Computed values

At the BEEF-vdW level, a neutral vacancy on the Ni sublattice in tetragonal YNiSi (yttrium nickel silicide) (I4₁md, #109) (30-site supercell, all Δμ = 0 relative to the elemental phases) (remark: doubtful: it includes the strain energy of another functional's geometry) shows a defect formation enthalpy ΔH_f of 1.79 eV. At the GGA-PBEsol level, a neutral Zn vacancy (next to 3 Pd, 4 Pt and 1 Zn) in Pt3Pd2Zn4 (P-3m1) (36-atom cell, from the pure elements) shows a defect formation enthalpy ΔH_f of 1.97 eV. According to BEEF-vdW, a neutral vacancy on the S sublattice (next to 4 Pb and 2 Sn) in monoclinic PbCdSn₂S₄ (lead cadmium tin sulfide) (Pm, #6) (32-site supercell, all Δμ = 0 relative to the elemental phases) (remark: doubtful: it includes the strain energy of another functional's geometry) has a defect formation enthalpy ΔH_f of 1.88 eV. According to GGA-PBEsol, neutral interstitial F in tetragonal SrY₂F₈ (strontium yttrium fluoride) (P4/mmm, #123) (33-site supercell, all Δμ = 0 relative to the elemental phases) has a defect formation enthalpy ΔH_f of 0.72 eV. According to r²SCAN, neutral interstitial O in cubic Sr₃GeO₅ (P4̄3m, #215) (36-site supercell, all Δμ = 0 relative to the elemental phases) has a defect formation enthalpy ΔH_f of -0.21 eV. At the PET-OMAD-S (machine-learned potential) level, a neutral S vacancy in Ti7As2S2 (Imm2) (33-atom cell, from the pure elements) shows a defect formation enthalpy ΔH_f of 4.55 eV. According to GGA-PBEsol, a neutral vacancy on the Se sublattice (site 1 of 2) in orthorhombic Tl₂Cu₂SnSe₄ (thallium copper tin selenide) (Fmm2, #42) (36-site supercell, all Δμ = 0 relative to the elemental phases) has a defect formation enthalpy ΔH_f of 0.88 eV. At the r²SCAN level, a neutral vacancy on the Sn sublattice (site 1 of 3) in orthorhombic Au-Cu-Sn compound AuCu₄Sn₃ (Pmm2, #25) (32-site supercell, all Δμ = 0 relative to the elemental phases) shows a defect formation enthalpy ΔH_f of 1.67 eV. According to HSE, neutral interstitial O in monoclinic MgCdIn₄O₈ (magnesium cadmium indium oxide) (C2/m, #12) (28-site supercell, all Δμ = 0 relative to the elemental phases) (remark: doubtful: it includes the strain energy of another functional's geometry) has a defect formation enthalpy ΔH_f of 1.64 eV. At the BEEF-vdW level, a neutral C-on-Co antisite in LaCoC (P42/mmc) (24-atom cell, from the pure elements) (remark: doubtful: it includes the strain energy of another functional's geometry) shows a defect formation enthalpy ΔH_f of 0.76 eV. At the LAK level, a neutral N-on-P antisite in Al5NP4 (I-4) (30-atom cell, from the pure elements) (remark: doubtful: it includes the strain energy of another functional's geometry) shows a defect formation enthalpy ΔH_f of -0.23 eV. According to r2SCAN+D3(BJ), neutral interstitial O in triclinic AgSO₄ (P1̄, #2) (36-site supercell, all Δμ = 0 relative to the elemental phases) (remark: doubtful: it includes the strain energy of another functional's geometry) has a defect formation enthalpy ΔH_f of 1.49 eV. At the SevenNet-0 (machine-learned potential) level, a neutral Ti-on-Al antisite defect in rhombohedral Ti-Mo-Al compound Ti₃Mo₃Al₂ (R32, #155) (32-site supercell, all Δμ = 0 relative to the elemental phases) shows a defect formation enthalpy ΔH_f of 0.46 eV. At the SCAN level, a neutral Rh-on-Sn antisite defect in hexagonal Rh-Sn compound Rh₃Sn (P6₃/mmc, #194) (24-atom simulation cell, Sn-rich chemical potentials) (remark: doubtful: it includes the strain energy of another functional's geometry) shows a defect formation enthalpy ΔH_f of 1.94 eV. At the r2SCAN+SOC level, a neutral In-on-Rh antisite in RhIn2 (I4/mcm) (24-atom cell, Rh-rich) (remark: doubtful: it includes the strain energy of another functional's geometry) shows a defect formation enthalpy ΔH_f of 2.79 eV. At the r2SCAN+rVV10 level, a neutral vacancy on the Mn sublattice in orthorhombic HfMnInS₃ (hafnium manganese indium sulfide) (Cmcm, #63) (36-site supercell, all Δμ = 0 relative to the elemental phases) (remark: not the ground state; doubtful: it includes the strain energy of another functional's geometry) shows a defect formation enthalpy ΔH_f of 0.20 eV.